{"formula": "reaction Al(N(CH3)2)(Me-amd)* → Al(Me-amd)* + N(CH3)2* on Al-terminated Ni2Al3(10-11)", "case": "Me-amd: N,N'-dimethylacetamidinate", "xc": "rev-vdW-DF2", "remark": "this method puts whole depositions too far uphill", "ΔE_r (each adsorbed species calculated separately) [eV]": -0.28}
{"formula": "am-HfO2 with a surface F concentration of 6.7 at./nm²", "case": "C atom (bonded to H and 3 F) of intact adsorbed CHF3, adsorbed at a surface density of 0.84 × 10¹⁴ per cm²", "xc": "r2SCAN ΔSCF on r2SCAN+rVV10 geometries", "remark": "not checked against measurements; one small patch, and a learned potential made the glass; the surface is metastable, as it has a lower form; less sure, as electrons probably drifted into a level that the hole pulls down", "C 1s core-electron binding energy shift (ΔCEBE) from C attached to H and 3 F in gaseous CHF3 [eV]": -0.53, "carbon 1s shift, final-state (screening) part, relative to C bonded to H and 3 F in gaseous CHF3 [eV]": -1.56}
{"formula": "monoclinic ZrO2", "sg": "P21/c", "case": "F on O's site next to Nb on Zr's site, in its lowest form at each charge", "xc": "DD-r2SCAN", "remark": "the supercell may bias an open shell's anisotropy; not checked against measurements", "lowest eigenvalue of the elastic dipole tensor in charge state 0 (positive for lattice expansion) [eV]": -1.1, "P_2 (q = 0), elastic dipole tensor eigenvalue with P_1 ≤ P_2 ≤ P_3 (positive for expansion) [eV]": 1.7, "elastic dipole tensor, max. principal value (q = 0, > 0 for expansion) [eV]": 4.1}
{"formula": "GaP", "sg": "F-43m", "case": "recoiling Ga atom, bonded to 4 P, 144-atom cell at 0 K, kicked along [-1 1 0.2], 43° from pointing at a bonded neighbour, on a line that passes 0.5 Å from the Ga atom 3.8 Å ahead, one trajectory after a recoil of 13.1 eV", "xc": "RPBE on r2SCAN geometries", "remark": "not checked against measurements", "maximum potential energy along the trajectory relative to the perfect crystal [eV]": 9.25}
{"formula": "GaAs(110)-supported Mn_4 cluster (bare support)", "case": "lowest-energy isomer identified, without surface reaction", "xc": "rev-vdW-DF2", "remark": "the same calculation in r2SCAN+rVV10 missed its lab check; an atom lies within the surface; rests on an intact structure that is metastable against reacting with the surface; the flat form isn't level", "E_b = [n E_adatom/slab − E_cluster/slab − (n − 1) E_slab]/n [eV]": 0.43, "cluster binding energy per atom with respect to atoms in vacuum (> 0 if bound) [eV]": 2.58, "E_2 + E_2 − E_N (adsorbed clusters, N the total number of atoms) [eV]": 0.64}
{"formula": "rhombohedral barium metatitanate", "case": "O-site Si", "xc": "HSE06", "remark": "the host's gap is unsure", "trap level E_t − E_v (+2/+4) [eV]": 3.35, "trap depth E_c − E_t (+2/+4) [eV]": 0.81, "trap level E_t − E_v (0/+2) [eV]": 3.80, "trap depth E_c − E_t (0/+2) [eV]": 0.36}
{"formula": "Pt grain-boundary diffusion in the (11-21)[1-100] symmetric tilt GB of HCP Ru", "xc": "PBEsol", "remark": "the same calculation in r2SCAN missed its lab check", "vacancy-mediated migration barrier of substitutional Pt on Ru sites along [1-100], as an Pt–vacancy pair [eV]": 1.59, "vacancy-mediated migration barrier of substitutional Pt on Ru sites along [11-2-6], as an Pt–vacancy pair [eV]": 1.59}
{"formula": "am-SiO2 with 4.1 F per nm² of surface", "case": "etch step (*O)SiF3 + Cl(g) → *O• + SiClF3(g) (Cl• breaking the last Si-O back bond, from the Si side; once the site has reacted with 2 HF), site with one Si atom initially bonded to three F (1.56, 1.57, 1.57 Å) and one O (1.60 Å), 1.45 nm² surface cell", "xc": "HSE06-D3(BJ)//r2SCAN+rVV10 with a ωB97M-V cluster correction", "remark": "not checked against measurements; one patch of a glass that a learned potential made; one site of one small amorphous model; the surface is metastable, as it has a lower form", "energy to desorb the gaseous product [eV]": 0.55}
{"formula": "Co-decorated Σ9 [1-10] (221) symmetrical tilt GB in CsCl-type NiAl (Co on Al sites)", "case": "solute coverage 1.35 atoms/nm²", "xc": "PBEsol", "remark": "a lower structure may exist", "magnetic moment of the Co solute [μ_B]": 1.21}
{"formula": "wurtzite AlN", "sg": "P63mc", "case": "W on Al's site, charge -1, spin 2, about Cs symmetry, nucleus: Al with 4 N at 1.85 to 1.90 Å, 3.17 Å from the atom with the most spin, mean of 2 alike", "xc": "PBEsol on HSE06 geometries", "remark": "sensitive to the k-mesh; the isotropic part lacks core polarization", "²⁷Al isotropic hyperfine coupling constant [MHz]": 9.10, "²⁷Al dipolar hyperfine coupling b (A_∥ = a_iso + 2b) [MHz]": 0.56}
{"formula": "amorphous In-Ga-Zn oxide (In:Ga:Zn = 4:1:1)", "case": "O atom (of those within 4 Å) whose 1s level changes most at an O vacancy holding one H (charge +1)", "xc": "LAK ΔSCF on r2SCAN geometries", "remark": "not checked against measurements; a learned potential made the glass; without the cell's charged background, about 0.2 eV higher per unit of positive charge; some sites include a lasting rearrangement of the glass", "O 1s XPS binding-energy shift from the element's mean in the defect-free film (21-site average) [eV]": 0.40, "O 1s binding energy minus its mean over O atoms in the defect-free film, lowest of 21 sites [eV]": -0.46, "highest of 21 site-resolved oxygen 1s binding-energy shifts, with the oxygen mean in the defect-free film taken as zero [eV]": 1.22, "average O 1s BE shift for the 4 sites with 2 In and 1 Ga nearest neighbors (vs. the O mean in the defect-free film) [eV]": 0.36, "O 1s core-level shift (CLS) averaged over the 3 sites with 3 In as bonded neighbours and referenced to the mean O binding energy in the defect-free film [eV]": 0.01, "average O 1s BE shift for the 3 sites with 3 In and 1 Zn nearest neighbors (vs. the O mean in the defect-free film) [eV]": 0.43}
{"formula": "bare, unpassivated (0001) surface of the α polymorph of Al2O3", "case": "F atom (in C5HF6O2; bonded to C; one of 6 alike) of reacted hexafluoroacetylacetone (enol) (split into C5HF6O2 (on Al) and H (on O)), adsorbed at a surface density of 0.73 × 10¹⁴ per cm²", "xc": "PBEsol ΔSCF on r2SCAN+rVV10 geometries", "remark": "not checked against measurements; other products may be lower", "ΔE_B(F 1s) vs. F bonded to C in gas-phase Hhfac, mean of 6 alike atoms [eV]": -0.72}
{"formula": "(0001) surface of β-Si3N4 with OH and NH coverages of 6.0 and 6.0 nm⁻²", "case": "C atom (bonded to 3 H and C; 1.8 Å above the adsorbate-free surface's top heavy atom; one of 2 alike) of intact adsorbed GaEt3, adsorbed at a surface density of 0.67 × 10¹⁴ per cm²", "xc": "PBEsol ΔSCF on r2SCAN+rVV10 geometries", "remark": "not checked against measurements; the surface is metastable, as it has a lower form", "BE(C 1s) − BE(C 1s of C bonded to 3 H and C in gaseous GaEt3) [eV]": -0.82}
{"formula": "fluorinated anatase TiO2(001), with 4.7 terminal F per nm²", "case": "recoil ejection of F from the surface, kick along the outward normal to the F atom, which has 1 F-Ti bond to the surface and is outermost, 1.28 nm² cell at 0 K", "xc": "r2SCAN molecular dynamics", "remark": "not checked against measurements", "estimated outward kinetic energy of the ejected F atom after a recoil of 7.188 eV [eV]": 0.24, "estimated outward kinetic energy of the ejected F atom after a recoil of 8.413 eV [eV]": 1.73}
{"formula": "non-crystalline InGaZnO4 carrying 6.9 OH per nm² of surface", "case": "F atom (in F4Mo; bonded to Mo; accepting an H bond from O; one of 2 alike) of the adsorbed product of the step O-H* + O-MoF5* → (O)2MoF4* + HF (earlier: MoF6 binds at O-H and loses F as HF), adsorbed at a surface density of 0.86 × 10¹⁴ per cm²", "xc": "r2SCAN ΔSCF on r2SCAN+rVV10 geometries", "remark": "not checked against measurements; one small patch, and a learned potential made the glass; the surface is metastable, as it has a lower form; the product may have lower forms; less sure, as electrons probably drifted into a level that the hole pulls down", "F 1s BE shift (reference: F attached to Mo in MoF6 vapor) [eV]": -3.89, "final-state component ΔE_final of the F 1s shift from F bonded to Mo in MoF6 gas [eV]": -1.22}
{"formula": "the reaction Ti(CH3)Cl3* → TiCl3* + CH3* on Al-terminated γ-TiAl(110) precovered with 3.7 CH3CH(CH2)CH3 per nm²", "case": "1.37 nm² cell", "xc": "optB88-vdW//rev-vdW-DF2", "remark": "the same calculation in rev-vdW-DF2 missed its lab check on clean surfaces' barriers; the saddle has no imaginary mode on a rigid slab; the layer rearranges into a higher form than its reference, and a lower one may exist; may include a further rebuilding of the surface", "ΔΔE_TS (covered − clean, each vs. gas phase) [eV]": 1.74}
{"formula": "A-type lanthanum sesquioxide", "case": "La-site Zn, charge +1, spin 1, about Cs symmetry, nucleus: La with 7 O at 2.30 to 2.70 Å, 2.7 Å from the atom with the most spin, mean of 2 alike", "xc": "DD-PBE0 on HSE06 geometries", "remark": "a lower, rearranged state exists", "Voronoi spin population of the atom [electrons]": 0.011}
{"formula": "supported Mn_4 cluster on bare θ-TaN(0001), Ta-terminated", "case": "lowest-energy isomer identified, without surface reaction", "xc": "PBEsol", "remark": "the same calculation in r2SCAN+rVV10 missed its lab check", "E_b = [n E_adatom/slab − E_cluster/slab − (n − 1) E_slab]/n [eV]": 0.32, "energy required to detach a single atom from the cluster onto the bare surface as an isolated adatom [eV]": 0.34, "cluster binding energy per atom with respect to atoms in vacuum (> 0 if bound) [eV]": 4.08, "E_2 + E_2 − E_N (adsorbed clusters, N the total number of atoms) [eV]": 0.50}
{"formula": "vitreous GeO2", "case": "one HF molecule, guest stationary in the most stable position of one cell, its centre 2.43 Å from the nearest atom of the empty glass, nearest guest–host pair H–O at 1.50 Å", "xc": "r2SCAN+rVV10", "remark": "a learned potential made the glass", "highest harmonic frequency from the guest-only partial Hessian [1/cm]": 2880, "harmonic vibrational frequency of the guest's 2nd highest mode with the glass atoms frozen [1/cm]": 1020, "3rd highest harmonic frequency from the guest-only partial Hessian [1/cm]": 810, "4th highest guest harmonic frequency in the frozen-host approximation [1/cm]": 290, "5th highest guest harmonic frequency in the frozen-host approximation [1/cm]": 200, "6th highest guest harmonic frequency in the frozen-host approximation [1/cm]": 140}
{"formula": "fluorinated bixbyite In2O3(111) bearing 3.4 F per nm² in bridging sites", "case": "recoil ejection of InF from the surface, kick along the outward surface normal applied to InF as a unit, bridging ligands included, 3 In-O, 2 In-F and 2 F-In surface bonds, In 1.50 Å beneath the topmost atom, 1.78 nm² supercell, T = 0 K", "xc": "r2SCAN+rVV10 on r2SCAN geometries", "remark": "not checked against measurements", "single-point removal energy of neutral InF with no geometry optimization [eV]": 10.39}
{"formula": "rhombohedral dibismuth triselenide", "sg": "R-3m", "case": "Bi-site Be", "xc": "r2SCAN+rVV10", "Bader charge of the Be atom in charge state -1 [e]": 1.63}
{"formula": "cubic W (wolfram)", "sg": "Pm-3n", "case": "vacancy-mediated migration of Re, substitutional on the W site, paired with V_W", "xc": "RPBE on r2SCAN geometries", "remark": "not checked against measurements", "diffusion barrier along [100] [eV]": 3.00, "upper bound on the barrier to 3D long-range migration, E_m [eV]": 3.21, "energy of the highest solute–vacancy exchange transition state above the lowest-energy solute–vacancy pair [eV]": 2.96, "impurity–vacancy binding energy (positive if attractive) [eV]": 0.08}
{"formula": "Os", "sg": "P63/mmc", "case": "F trapped at a vacancy, F next to 3 Os", "xc": "RPBE on rescaled r2SCAN geometries", "remark": "not checked against measurements", "vacancy trapping energy of interstitial fluorine neglecting zero-point energy (positive when trapping is favorable) [eV]": 5.24, "vacancy trap binding energy for the fluorine interstitial (attraction positive, r2SCAN ZPVE included) [eV]": 5.29}
{"formula": "bare GaN(10-10)", "case": "ordered monolayer of the carboxylic acid C12H24O2 (R-COOH → RCOO* + H*, R = undecyl, H* on a surface anion), 3.04 molecules per nm², 1 per cell", "xc": "BEEF-vdW on rev-vdW-DF2 geometries", "remark": "not checked against measurements", "monolayer formation energy per molecule from the uncoated substrate and the vapor (negative values favorable) [eV]": -3.92}
{"formula": "beta-gallium sesquioxide", "case": "Ga-site Fe complexed with O-site Cl, charge +1, spin 5/2, on the O site with 3 Ga at a mean 1.91 Å and the Ga site with 6 O at a mean 2.00 Å, about C1 symmetry, nucleus: Ga with 4 O at 1.83 to 1.86 Å, 3.38 Å from the atom with the most spin", "xc": "PBEsol on HSE06 geometries", "⁶⁹Ga quadrupole coupling constant [MHz]": -14.7, "Voronoi spin population of the atom [electrons]": 0.010}
{"formula": "diamond cubic elemental silicon", "sg": "Fd-3m", "case": "Cl interstitial complexed with substitutional C, total magnetic moment 1 μB for q = 0 and 0 μB for q = -1, metastable configuration at q = 0", "xc": "HISS + one-dimensional multiphonon theory with HSE06 coupling", "remark": "it has rearranged away from the named sites; such values missed their lab check badly, and real capture can be far faster", "σ_n (direct multiphonon, 300 K, q = 0) [cm²]": 2.1e-16}
{"formula": "cubic yttrium sesquioxide", "case": "Y-site Al, charge +2, C2 symmetry, atom: the defect's Al, with 4 O as neighbours", "xc": "r2SCAN", "on-site force constant along the stiffest axis (all other atoms fixed) [eV/Å²]": 19.7, "second-largest eigenvalue of the single-atom Hessian (all other atoms frozen) [eV/Å²]": 18.6, "self-force constant along the softest principal axis with the rest of the lattice frozen [eV/Å²]": 16.5}
{"formula": "protonolysis reaction SiF2I2(g) + HI(g) → SiFI3(g) + HF(g)", "xc": "PW6B95-D3(BJ)//ωB97X-D3(BJ)", "remark": "the same calculation in ωB97M-V missed its lab check on activation energies", "activation enthalpy at 298 K relative to the separated reactants on the singlet surface [kJ mol⁻¹]": 163.1}
{"formula": "amorphous In-Ga-Zn oxide (In:Ga:Zn = 1:3:2)", "case": "Ga atom (bonded to 5 O at 1.87 to 2.07 Å), defect-free, quenched sample 8", "xc": "HSE06 on r2SCAN geometries", "remark": "such values missed their lab check; a learned potential made the glass", "⁷¹Ga quadrupole coupling C_Q (eQV_zz/h) [MHz]": 11.8}
{"formula": "clean Si-Co-Si trilayer-terminated CoSi2(111)", "case": "C atom (bonded to O and Co, and to Co of the surface) of intact adsorbed Co2(CO)8, adsorbed at a surface density of 0.91 × 10¹⁴ per cm²", "xc": "RPBE ΔSCF on r2SCAN+rVV10 geometries", "remark": "its lab check passed, but had no case like this; at best metastable, as a reacted form is lower", "binding energy of the C 1s photoemission line (zero at the Fermi level, calibrated using one measured line) [eV]": 284.97}
{"formula": "clean (001) face of TiSi2 in the C54 structure", "case": "C atom (bonded to H, 2 C and Ru, and to Ti of the surface) of intact adsorbed RuCp2, adsorbed at a surface density of 0.64 × 10¹⁴ per cm²", "xc": "PBEsol ΔSCF on r2SCAN+rVV10 geometries", "remark": "not checked against measurements; the thin slab distorts; the surface is metastable, as it has a lower form; partly dissociated, with a bond stretched by over 18%; a bond of the surface opens", "E_B(C 1s) + Φ(adsorbate-free surface) − E_B(C 1s, C bonded to H, 2 C and Ru in RuCp2 gas) [eV]": -1.83}
{"formula": "atomic H adsorbed on Mo(110) precovered with 1.7 acac per nm²", "case": "1.75 nm² cell, acac: acetylacetonate", "xc": "optB88-vdW//rev-vdW-DF2", "remark": "the same calculation in rev-vdW-DF2 missed its lab check on clean surfaces; the search may have missed a lower arrangement of the layer; the clean surface's cell may differ in width", "weakening of adsorption relative to the clean surface (positive if weaker) [eV]": -0.07}